Simulation summary

compound & symmetry & theory & remark & mean electron effective mass [m_e] & experiment \\
\hline
AlGa3SSeTe2 & P3m1 & DFT-LDA & - & 0.16 & - \\
AlGaLaO6Sc & R3 & DFT (PBEsol) & doubtful & 3.34 & - \\
InN5Sc2Y2 & I4mm & DFT (PBE) & doubtful: the gap is so narrow that the bands may be inverted & 0.21 & - \\
O5SnW & Pm & r2SCAN meta-GGA & doubtful & 1.72 & - \\
HfO6PbSrTi & I-4 & DFT-LDA & - & 0.78 & - \\
Al2LuO6Y & R32 & DFT (PBEsol) & - & 1.45 & - \\
As4Cd2GeSi & I-4 & DFT-LDA & doubtful: the gap is so narrow that the bands may be inverted & 0.02 & - \\
Cl6Cs2GaLi & R-3m & r2SCAN+D3(BJ) & - & 0.87 & - \\
stishovite (silicon dioxide) & - & r2SCAN meta-GGA & - & 0.44 & SiO2 (amorphous): electron mass 0.5 m_e (film, tunnelling effective mass, thermally grown thin oxide, Fowler-Nordheim tunnelling) \\
InAlS3 & R32 & DFT (PBEsol) & - & 0.14 & - \\
Ag4WO4 & I4/mmm & revTPSS & - & 0.32 & - \\
CdCs3F9Pb2 & P-3m1 & r2SCAN meta-GGA & doubtful & 0.72 & - \\